DFT results

formula  space group  system  method  result  experiment
Fe2Si4O11  P-1  -  r2SCAN+U+rVV10  shear modulus 33 GPa; Young's modulus (Y) 84 GPa  -
AuP  Imma  -  r2SCAN+rVV10  atomic volume 21 Å³ per atom  -
Co4RhGa8  P4/mmm  (221) facet  DFT (r2SCAN)  E_surf 1.4 J/m2  -
iron(III) fluoride (FeF3)  Fd-3m  -  r2SCAN+U  net spin moment 0.0 μ_B/atom  -
Nb3Se2  I4/mmm  -  r2SCAN+rVV10  formation energy per atom -0.7 eV/atom  -
Fe4Pt5  I4/mmm  -  DFT (r2SCAN)  spin-spiral energy gain over the lowest collinear state 0.0 meV per magnetic atom; fractional lowering of the spin-twist energy by competing exchange 55 %; canting angle from collinear alignment of the spin spiral's closest spins that rotate relative to each other 0.00 deg; magnitude of the spin-spiral wave vector q 0 ° per nm  -
Fe3AlIr2O9  P63/mcm  -  hybrid DFT (HSE06)  calculated minimum vertical gap between the valence and conduction bands 1.19 eV  -
NaCdInBi2  P2/m  (101) facet  r2SCAN+rVV10  work function 3.7 eV  -
CaMgTe2  R-3m  -  r2SCAN+rVV10  ρ_calc 4.59 g/cc; signed distance to the hull of all other phases (positive above) 34 meV per atom; cohesive energy 3.70 eV/atom  -
Ag2ScCl7  P-1  -  r2SCAN+rVV10  calculated minimum vertical gap between the valence and conduction bands 0.23 eV  -
Co2MnSi  Imm2  -  DFT (r2SCAN)  maximum on-site magnetic moment 3.18 Bohr magnetons; saturation magnetisation μ_0M_s 1.56 T; abs((N_↑ − N_↓)/(N_↑ + N_↓)) at EF 31 %; magnetic energy difference ΔE = E_other − EFM (lowest-energy other order) 33 meV per magnetic atom  Co2MnSi (Heusler, Fm-3m): ordered moment 3.57 μB (for Mn); Co2MnSi (full Heusler, Fm-3m): saturation magnetisation 1.27 T
Mn2Co3Si  Cmmm  (001) facet  DFT (r2SCAN)  E_surf 2.4 J/m2  -
Nb12CrAl5C6  P-62m  -  DFT (r2SCAN)  net spin moment 0.0 μ_B/atom  -
TiNb2C3  P-3m1  -  DFT (r2SCAN)  formation energy per atom -0.8 eV/atom  -
Mg5Fe3H20  I-4  -  DFT (r2SCAN)  net spin moment 0.0 μ_B/atom  -
Mn2PdAu  I4/mmm  -  DFT (r2SCAN)  ρ_calc 11.00 g/cc; signed distance to the hull of all other phases (positive above) 18 meV per atom; cohesive energy 3.92 eV/atom; density of states at the Fermi energy 0.30 per eV per atom  -
Ge2TaSe4  P-6m2  -  r2SCAN+rVV10  atomic volume 24 Å³ per atom  -
Li2FeP4O12  Pmna  -  hybrid DFT (HSE06)  calculated band gap Eg 4.5 eV  -
SrCaAu2As2  Pnnm  (211) surface  r2SCAN+rVV10  ionization potential (IP) 3.6 eV  -
Ca2La3Ge5  C2221  -  DFT (r2SCAN)  net spin moment 0.0 μ_B/atom  -
AgF2  P41212  -  DFT (r2SCAN)  formation energy per atom -1.3 eV/atom  AgF2 (Pbca): formation enthalpy -365.44 kJ/mol
Mn2VS4  P21/m  -  r2SCAN+rVV10  formation energy per atom -1.1 eV/atom  -
barium sulfate (BaSO4)  I-42m  -  DFT (r2SCAN)  formation energy per atom -2.4 eV/atom  BaSO4 (Pnma): formation enthalpy -1464.4 kJ/mol, or -2.5296 eV/atom (298 K)
Rh2NbAl  P4/mmm  -  the RPA on a reaction (on r2SCAN's orbitals)  energy released on reaction with solid S (RPA) 2.09 eV per S atom  -